DFT results

Within r²SCAN on HSE06 geometries, Ga on Al's site next to Ge on Al's site in α-Al2O3 (R-3c) (charge 0, spin 1/2, about C3 symmetry, nucleus: O with 4 Al at 1.84 to 1.99 Å, 4.19 Å from the atom with the most spin, mean of 3 alike) (remark: this charge is never the stable one) is found to have a ¹⁷O quadrupole coupling constant of 2.09 MHz and a site spin magnetisation (Voronoi-cell integration) of 0.005 electrons. A Sr–Ta defect pair (Sr_Hf–Ta_Hf) in monoclinic HfO2 (P2_1/c, monoclinic) (charge -2, spin 1/2, about C1 symmetry, nucleus: O with 3 Hf at 2.06 to 2.33 Å and 1 Ta at 2.29 Å, 2.29 Å from the atom with the most spin) was studied in hybrid DFT (HSE06) (remark: the sign means little, as η is near 1), where its ¹⁷O quadrupole coupling constant equals 1.23 MHz and its EFG asymmetry parameter η equals 0.97. Within r²SCAN on HSE06 geometries, a Ta–H defect pair (Ta_Zr–H_i) in monoclinic ZrO2 (P2_1/c, monoclinic) (charge -1, spin 1/2, about C1 symmetry, nucleus: O with 3 Zr at 2.14 to 2.23 Å and 1 Ta at 2.23 Å, 2.23 Å from the atom with the most spin) is found to have a ¹⁷O quadrupole coupling constant of -1.35 MHz and a site spin magnetisation (Voronoi-cell integration) of 0.031 electrons. Within r²SCAN on HSE06 geometries, Li on Ga's site next to a vacancy of O in β-Ga2O3 (C2/m) (charge -1, spin 1/2, on the O site with 3 Ga at a mean 1.91 Å and the Ga site with 6 O at a mean 2.00 Å, about C1 symmetry, nucleus: O with 3 Ga at 1.84 to 1.94 Å, 1.86 Å from the atom with the most spin) (remark: this charge is never the stable one) is found to have a ¹⁷O quadrupole coupling constant of 6.52 MHz and a site spin magnetisation (Voronoi-cell integration) of 0.073 electrons. Within r²SCAN on HSE06 geometries, a Cu–N defect pair (Cu_Zn–N_O) in ZnO (charge +3, spin 1/2, about Cs symmetry, nucleus: O with 1 Cu at 1.81 Å and 3 Zn at 1.96 to 2.02 Å, 2.84 Å from the atom with the most spin, mean of 2 alike) (remark: may be spin-contaminated) is found to have a ¹⁷O quadrupole coupling constant of -1.98 MHz and a site spin magnetisation (Voronoi-cell integration) of -0.028 electrons. Within r²SCAN on HSE06 geometries, substitutional Fe on the Mg site (Fe_Mg) in MgO (charge 0, spin 2, about C2h symmetry, nucleus: O with 5 Mg at 2.10 to 2.12 Å and 1 Fe at 2.12 Å, 2.12 Å from the atom with the most spin, mean of 2 alike) is found to have a ¹⁷O quadrupole coupling constant of -0.87 MHz and a site spin magnetisation (Voronoi-cell integration) of 0.072 electrons. A La–vacancy defect pair (La_Hf–V_O) in HfZrO4 (Pc, monoclinic) (polar orthorhombic phase, Hf and Zr in alternate (001) planes, charge 0, spin 1/2, on the O site with 2 Hf and 1 Zr at a mean 2.11 Å, about C1 symmetry, nucleus: O with 2 Hf at 2.08 to 2.33 Å and 2 Zr at 2.17 to 2.23 Å, 2.23 Å from the atom with the most spin) was studied in PBEsol on HSE06 geometries (remark: the sign means little, as η is near 1), where its ¹⁷O quadrupole coupling constant equals -0.93 MHz. Substitutional Sc on the Hf site (Sc_Hf) in hafnon (HfSiO4) (charge 0, spin 1/2, about C1 symmetry, nucleus: O with 1 Si at 1.59 Å, 1 Hf at 2.16 Å and 1 Sc at 2.31 Å, 2.52 Å from the atom with the most spin) was studied in r²SCAN on HSE06 geometries (remark: a lower, rearranged state exists), where its ¹⁷O quadrupole coupling constant equals 3.24 MHz and its site spin magnetisation (Voronoi-cell integration) equals 0.070 electrons.